## clean W(100) surface, one impact of a neutral 15 eV He atom, incidence: normal, impact parameters: 1.45 Å and 1.70 Å (two first-layer W atoms), slab temperature: 0 K, depth origin: topmost host atom, positive downward
r2SCAN molecular dynamics results
remark: one trajectory, not a mean
kinetic energy of the projectile (at 17 fs): 1.25 eV
kinetic energy of the projectile (at 18.9 fs): 3.94 eV
kinetic energy of the projectile (at 27.5 fs): 8.78 eV
kinetic energy of the projectile (at 33.5 fs): 10.96 eV
kinetic energy of the projectile (at 41.7 fs): 12.20 eV
kinetic energy of the projectile (at 47 fs): 12.26 eV

## clean Pt(111) surface, one impact of a neutral 6.8 eV Xe atom, 30° off-normal incidence, aimed along a line 1.38 Å from one top-layer Pt atom and 1.86 Å from another, substrate temperature 0 K, depths relative to the highest substrate atom, negative above it
r2SCAN molecular dynamics results
remark: one trajectory, not a mean
kinetic energy of the projectile (at 1.3 fs): 6.86 eV
kinetic energy of the projectile (at 24 fs): 6.91 eV
kinetic energy of the projectile (at 44.4 fs): 6.89 eV
kinetic energy of the projectile (at 65 fs): 6.48 eV
kinetic energy of the projectile (at 87.6 fs): 3.72 eV
kinetic energy of the projectile (at 93.2 fs): 2.96 eV